Simulation summary

Crystal  Space group  System  Theory  Remark  Result
Ni9Al2Si  P4/mmm  under an applied pressure of 6 GPa  MACE-MPA-0 (machine-learned potential)  -  volume 11 Å³/atom
TaMn4Al3  P4/mmm  -  PET-OMat-S (machine-learned potential)  -  volume 13 Å³/atom
Na2InNiF8  P2/m  lattice fixed to that of Ag2InNiF8  LDA  -  net moment 0.1 μB/atom
PbAs  C2/m  -3% [001] uniaxial strain  r²SCAN-L  -  density of states within about 0.4 eV of the Fermi level 0.191 states/eV per atom
HfZr2NiSi4  Pm  ε_biax = -1.5% in the (010) plane  r²SCAN  -  longest distance from Si to its first shell of neighbours 3.166 Å; strain normal to the (010) plane 1.319 %
In3GaAl2As6  Cm  ε_biax = +2.4% in the (001) plane  r²SCANh  -  calculated band gap 1.0 eV
Co3Si  Pm-3m  -  r²SCAN  -  elastic constant C12 148.8 GPa; elastic constant C44 131.1 GPa; largest spin moment on one atom 1.580 μB; Poisson's ratio (Hill average) 0.318
V4MnRu  P4/mmm  +4.5% shear strain between [100] and [001]  PET-MAD-S 1.6 (machine-learned potential)  -  energy relative to the unstrained cell 6.421 meV/atom; shear stress 3.637 GPa
Bi6O8Se  R-3  -  r²SCAN  -  energy of formation -1.2 eV/atom
Pb4Cu4TeSSe4  P-1  ε_biax = -2.4% in the (100) plane  PBEsol  -  energy relative to the unstrained cell 4.190 meV/atom; mean in-plane stress, positive in tension -1.262 GPa
NaCrHfTe4  Cm  opposite spins on successive (001) layers  HSE06  -  largest spin moment on one atom 3.452 μB
Li2MgSnS4  I-4  lattice fixed to that of Li2MgGeS4  HSE12s  -  calculated smallest direct gap 3.842 eV
TiMoCo3Ga3  P-4m2  -  PET-OMat-S (machine-learned potential)  -  energy of formation -0.2 eV/atom
Cu3Se2  R32  +3.6% equibiaxial strain in (0001), other strain components zero  r²SCAN  -  density of states within about 0.2 eV of the Fermi level 0.836 states/eV per atom; energy relative to the unstrained cell 19.97 meV/atom; mean in-plane stress, positive in tension 4.906 GPa
Ba3Mg4Zn2Sb6  P31m  -2.4% [11-20] uniaxial strain  M06-SX  -  calculated band gap 0.9 eV
ZrPt2S6  C2/m  -  LDA  -  hole mass (harmonic mean over directions) 1.926 m_e
Mn2FeGa  F-43m  -  PET-OMat-S (machine-learned potential)  -  bulk modulus 176 GPa
Ba2SrAlO  P4/mmm  lattice fixed to that of Ba2SrInO  r²SCAN  -  density of states within about 0.2 eV of the Fermi level 0.722 states/eV per atom; shear modulus (Hill average) 20.70 GPa; Young's modulus (Hill average) 51.51 GPa; elastic constant C11 55.50 GPa; elastic constant C12 13.50 GPa; elastic constant C13 27.14 GPa
CoPd5  P-6m2  -0.8% biaxial strain in the (0001) plane  SevenNet-0 (machine-learned potential)  -  energy relative to the unstrained cell 1.839 meV/atom; mean in-plane stress, positive in tension -2.538 GPa
NiCo2Ga3  P4/mmm  -  LDA  -  density of states within about 0.2 eV of the Fermi level 0.522 states/eV per atom
In3Ga5N5As3  Pmm2  -  r²SCAN  doubtful  refractive index at 193 nm 2.024
CoNiP  P4/nmm  +3% biaxial strain in the (100) plane  PBEsol  -  energy relative to the unstrained cell 18.54 meV/atom; mean in-plane stress, positive in tension 8.943 GPa
CrRu2Ir6  C2/m  ε_biax = +1.6% in the (001) plane  MACE-MPA-0 (machine-learned potential)  -  energy relative to the unstrained cell 15.88 meV/atom; mean in-plane stress, positive in tension 10.81 GPa
Sn4PbHgSe6  C2/m  -  PBEsol  -  energy of formation -0.4 eV/atom